Calculated properties

Formula  Symmetry  Case  Functional  Result
hafnium zirconium nitride (HfZrN₂)  P4/mmm  (001) biaxial strain, ε = -0.8%  WC  density of states within about 0.2 eV of the Fermi level 0.303 states/eV per atom; mean Fermi velocity 10.20 10⁵ m/s
Ir₂GeSi  Pmn2₁  -  DFT-r2SCAN  density of states within about 0.2 eV of the Fermi level 0.437 states/eV per atom
TaTi3Si4  Pmmm  +1.6% biaxial strain in the (001) plane, other dimensions held  DFT-r2SCAN  density of states within about 0.2 eV of the Fermi level 0.577 states/eV per atom; energy relative to the unstrained cell 6.298 meV/atom; mean in-plane stress, positive in tension 4.467 GPa
TiNbGe₂Si₂  F222  -  DFT-PBE  density of states within about 0.2 eV of the Fermi level 0.276 states/eV per atom